Simulation summary

Task: estimate the r²SCAN+rVV10 with HSE06 band edges result for P42/nmc HfO2(101) on R-3m RbNdS2(0001) (remark: 4f levels left out).
Answer: VBO (HfO2 − RbNdS2) -5.46 eV and CBO (HfO2 − RbNdS2) -2.23 eV

Q: What does r²SCAN+rVV10 give for Ga(010) on HfO2(001) (baddeleyite structure)?
A: The interface distance d_int is 1.67 Å.

Task: estimate the r²SCAN result for the Ag3Sn/aluminum nitride (10-10) interface.
Answer: interfacial energy 1.94 J/m2

Q: What does r²SCAN+rVV10 with HSE06 band edges give for fluorite-structured lead fluoride (111) with a vanadium(110) overlayer?
A: The E_c − E_F at the interface is 2.19 eV.

Task: estimate the r²SCAN result for a largely disordered BaRe/a-HfO2 stack, with 4.5 interfacial O atoms per nm² (remark: a learned potential made the glass).
Answer: work function of the separated electrode 2.582 eV

Task: estimate the r²SCAN result for W3Sc on amorphous HfO2 (remark: a learned potential made the glass).
Answer: work function of the separated electrode 3.200 eV and rigid work of separation 3.675 J/m2

Q: What does r²SCAN+rVV10 give for R-3m antimony(0001) with a P63/mmc nickel arsenide (10-10) overlayer?
A: The interfacial work of separation is 0.67 J/m2, the minimum atom–atom distance between film and substrate is 2.74 Å and the Φ(NiAs) − Φ(Sb) is 0.78 eV.

Task: estimate the r²SCAN result for Ta3Co on amorphous SiO2 (remark: a learned potential made the glass).
Answer: EWF 3.905 eV and work function of the separated electrode 4.032 eV

Task: estimate the r²SCAN with HSE06 band edges result for a crystalline niobium carbide/a-HfO2 stack, with 2 interfacial O atoms per nm² (remark: a learned potential made the glass; doubtful).
Answer: E_F − E_v at the interface 2.841 eV

Task: estimate the HSE06+SOC result for the Al0.5Ga0.5As0.9375Sb0.0625/gallium arsenide heterojunction on a (001) GaAs substrate.
Answer: CBO (GaAs − Al0.5Ga0.5As0.9375Sb0.0625) -0.341 eV, VBO (Al0.5Ga0.5As0.9375Sb0.0625 − GaAs) -0.149 eV, computed energy gap of Al0.5Ga0.5As0.9375Sb0.0625 1.793 eV and computed energy gap of GaAs 1.304 eV

Q: What does HSE06+SOC give for the zinc oxide/Zn0.6875Mg0.3125O heterojunction on a (0001) In0.25Al0.75N substrate (remark: this method failed a lab check: barrier for holes)?
A: The VBO (ZnO − Zn0.6875Mg0.3125O) is 0.236 eV.

Task: estimate the r²SCAN+rVV10 result for Mg-ended cubic perovskite-structured potassium magnesium fluoride (001) with a scandium(0001) overlayer (remark: this method failed a lab check: a work of adhesion's change between two substrates).
Answer: interfacial work of separation 0.89 J/m2, interfacial work of adhesion (bounded above by 2γ of the metal) 0.89 J/m2 and angle of contact 114 °

Q: What does r²SCAN with HSE06 band edges give for the Y3Si5/silicon(100) interface, with segregated Pd (remark: this method failed its lab check)?
A: The E_c − E_F at the interface is 0.41 eV and the E_F − E_v at the interface is 0.71 eV.

Q: What does r²SCAN with HSE06 band edges give for the tungsten digermanide/germanium(100) interface?
A: The E_c − E_F at the interface is 0.57 eV and the E_F − E_v at the interface is 0.08 eV.

Q: What does r²SCAN+rVV10 give for Pmn21 tungsten ditelluride (001) with a Fm-3m PtSn2(110) overlayer?
A: The interfacial work of separation is 0.37 J/m2, the minimum atom–atom distance between film and substrate is 3.57 Å and the Φ(PtSn2) − Φ(WTe2) is -0.14 eV.

Task: estimate the r²SCAN result for a largely disordered HfIr/a-HfO2 stack, with 2 interfacial O atoms per nm² (remark: a learned potential made the glass; this method failed its lab check).
Answer: EWF 3.741 eV